## AlIr2Ni2Ti2Zn (P-4m2, tetragonal)
DFT-r2SCAN results
imaginary part of the dielectric constant due to interband transitions at 3 eV: 18
imaginary part of the dielectric constant due to interband transitions at 5 eV: 8.6

## Y4GaGeN (Cmcm)
DFT-r2SCAN results
imaginary part of the dielectric constant due to interband transitions at 0.5 eV: 23
imaginary part of the dielectric constant due to interband transitions at 0.75 eV: 29
imaginary part of the dielectric constant due to interband transitions at 1 eV: 26
imaginary part of the dielectric constant due to interband transitions at 1.25 eV: 22
imaginary part of the dielectric constant due to interband transitions at 1.5 eV: 21
imaginary part of the dielectric constant due to interband transitions at 2 eV: 14

## AmOBr (P4/nmm)
DFT-r2SCAN results
orbital-resolved DOS at E_F for Am 6d (eV⁻¹ per Am atom): 0.046
orbital-resolved DOS at E_F for Am 5f (eV⁻¹ per Am atom): 0.76
orbital-resolved DOS at E_F for O 2p (eV⁻¹ per O atom): 0.097
orbital-resolved DOS at E_F for Br 4p (eV⁻¹ per Br atom): 0.012

## Ca2MgSe4Y (P2/m, monoclinic)
DFT-r2SCAN results
hyperbolic spectral bandwidth Δ(ħω): 0.00 eV
mean imaginary part of the interband dielectric function from 800 to 2500 nm: 1.2

## Hf3Fe2Ir (P4/mmm)
DFT-r2SCAN results
d(log moment)/d(log volume): 2.77
bulk modulus B: 174 GPa

## C14H12CuN6O2S2 (P-1, triclinic)
DFT-HSE06 results
calculated electronic band gap: 2.89 eV

## Mn4Nb5W (P4/mmm, tetragonal)
DFT-r2SCAN results
atomic volume: 14.8 Å³/atom

## Cu4Sn4Y3 (Immm, orthorhombic)
DFT-r2SCAN results
atomic volume: 20.6 Å³/atom